First-principles data

NaLaCu2I6 in R-3
functional: DFT (PBEsol)
formation energy: -1.0 eV atom⁻¹

Zr3Sb in I-4
functional: DFT (PBEsol)
formation energy: -0.5 eV atom⁻¹

Sc6PAs5 in C2/m
functional: r2SCAN meta-GGA
formation energy: -1.6 eV atom⁻¹

Hg4PbS5 in I4/mmm
functional: vdW-DF
formation energy: -0.3 eV atom⁻¹

Mo2W3Ta3 in Immm
functional: HSE06 hybrid DFT
formation energy: -0.1 eV atom⁻¹

SbBS in R-3m
functional: HSE06 hybrid DFT
remark: doubtful: it includes the strain energy of another functional's geometry
formation energy: 0.5 eV atom⁻¹

Ag2NiGeSe4 in I-4, spins ferromagnetic
functional: BLYP
remark: doubtful: it includes the strain energy of another functional's geometry
formation energy: -0.1 eV atom⁻¹

NiRuFe8 in P3m1
functional: r2SCAN meta-GGA
formation energy: 0.2 eV atom⁻¹